Calculated properties

| Compound | Space group | Case | Functional | Remark | Result |
|---|---|---|---|---|---|
| gas-phase silyl group transfer between Ga(CH3)3 and Si2Cl6 producing Ga(SiCl3)(CH3)2 and SiCl3CH3 | - | - | transition-state theory with Eckart tunneling on r2SCAN-D4//ωB97X-D3(BJ) | not checked against measurements | log10(k_∞/cm³ molecule⁻¹ s⁻¹) at 100 °C -31.2; log10(k_∞/cm³ molecule⁻¹ s⁻¹) at 200 °C -27.9; log10(k_∞/cm³ molecule⁻¹ s⁻¹) at 300 °C -25.7; log10(k_∞/cm³ molecule⁻¹ s⁻¹) at 400 °C -24.1 |
| reaction Al(C2H5)3* → Al(C2H5)2* + C2H5* on Al/Sc-terminated Al3Sc(111) precovered with 2.5 Me-amd per nm² | - | 2.03 nm² cell, Me-amd: N,N'-dimethylacetamidinate | harmonic transition-state theory on RPBE//rev-vdW-DF2 | the layer rearranges into a higher form than its reference, and a lower one may exist; may be too fast, as any rise to the separated fragments isn't counted | log10(reaction probability per collision from the gas) at 300 °C, site blocking by the layer ignored -21.7 |
| amorphous In-Zn oxide (In:Zn = 2:1) | - | O atom (bonded to 4 In; 3.25 Å from the defect) at interstitial H (charge +1; as a hydroxyl; nearest metals Zn at 2.4 Å, In at 2.6 Å, Zn at 2.8 Å, In at 2.9 Å and In at 2.9 Å) | HSE06 on r2SCAN geometries | such values missed their lab check; a learned potential made the glass | C_Q(¹⁷O) -2.07 MHz |
| MgO (magnesium oxide) | Fm-3m | Na_Mg–Li_Mg pair, charge -1, spin 1/2, about Cs symmetry, nucleus: Mg with 6 O at 2.03 to 2.12 Å, 2.11 Å from the atom with the most spin | HSE06 | HSE06, which gave the structure, may spread the hole too far | ²⁵Mg quadrupolar coupling constant C_Q -2.81 MHz; EFG asymmetry parameter η 0.73; net unpaired spin inside the atomic Voronoi polyhedron 0.000 electrons; site-projected net spin of s character (PAW sphere) -0.002 electrons; d contribution to the site's PAW-sphere spin magnetisation 0.001 electrons |
| a-Ga-Zn-O (cation ratio Ga:Zn = 1:1) | - | defect-free | HSE06 on r2SCAN geometries | such values missed their lab check; a learned potential made the glass | mean absolute ¹⁷O quadrupolar coupling constant C_Q averaged over 8 quenched samples 4.37 MHz; ¹⁷O NMR quadrupolar coupling C_Q (mean absolute value, minimum over 8 melt-quench models) 4.22 MHz; site-averaged absolute NQCC (C_Q) of O-17, maximum among 8 quenched structures 4.51 MHz; 1σ variation of the mean ¹⁷O C_Q magnitude across 8 quenched samples 0.09 MHz; mean magnitude of the ⁶⁷Zn nuclear quadrupole coupling constant C_Q, averaged over 8 quenched samples 22.4 MHz; lowest average absolute ⁶⁷Zn quadrupole coupling constant C_Q of 8 quenched models 20.5 MHz |
| m-hafnium oxide | - | S_O–Lu_Hf pair, net charge +1, at the O lattice position having 3 Hf atoms 2.04 to 2.14 Å away | r2SCAN | - | Bader charge on a single O atom at 3.2 Å from the defect centre, the higher of 2 distinct values there -1.31 e; O Bader charge (one atom, 3.3 Å from the defect center) -1.31 e; Hf Bader charge (one atom, 3.4 Å from the defect center) 2.62 e; O Bader charge (one atom, 3.4 Å from the defect center) -1.28 e; O Bader charge (one atom, 3.7 Å from the defect center) -1.35 e; O Bader charge (one atom, 3.8 Å from the defect center) -1.29 e |
| Si | Fd-3m | interstitial Pd at the Frank partial of interstitial type, Burgers vector 1/3⟨111⟩, line along ⟨110⟩, fault plane (111), core structure: 5/7 ring, with every atom fourfold, one defect per 15.4 Å of line | r2SCAN | this method missed its lab check | binding energy to the dislocation (positive = attractive) at a Fermi level 0.16 eV above the VBM 1.04 eV; binding energy to the dislocation (positive = attractive) at a Fermi level 0.42 eV above the VBM 1.04 eV |
| Rh (rhodium) | Fm-3m | atomic carbon adsorbed on the (111) surface, non-reconstructed (332) vicinal, 12.3 Å terraces between close-packed type-B steps with triangular microfacets, C binding to 2 Rh on the step edge and 1 at the step bottom, C–C spacing 8.0 Å along the step | PBEsol | not checked against measurements; on a coarse k-mesh; may be a saddle | energy relative to the most stable step site 0.86 eV |